Simulation summary

At the DFT (LDA) level, rock-salt vanadium nitride in #225 shows a N(E) within ~0.2 eV of EF of 0.809 states/eV per atom.
According to vdW-DF-cx, hexagonal boron nitride has an effective mass of electrons of 0.46 m_0.